Simulation summary

[r2SCAN meta-GGA] tetragonal LaAuAl3 (space group No. 107): net magnetic moment μ = 0.0 μB per atom
[PBE0] tetragonal Ag7CuAu8F32 (space group No. 97): net magnetic moment μ = 0.0 μB per atom
[r2SCAN+rVV10] rock-salt TiC (space group Fm-3m): net magnetic moment μ = 0.0 μB per atom
[r2SCAN meta-GGA] monoclinic Ba2Cu2O3 (space group No. 12): net magnetic moment μ = 0.0 μB per atom
[r2SCAN+rVV10] monoclinic Hg2TeS (space group No. 8): net magnetic moment μ = 0.0 μB per atom
[r2SCANh] triclinic YAg8Ga7O16 (space group No. 1): net magnetic moment μ = 0.0 μB per atom
[r2SCAN meta-GGA] tetragonal FeGaSi (space group No. 107): net magnetic moment μ = 0.0 μB per atom
[r2SCAN+D4] monoclinic Ge(SeO3)2 (space group No. 14): net magnetic moment μ = 0.0 μB per atom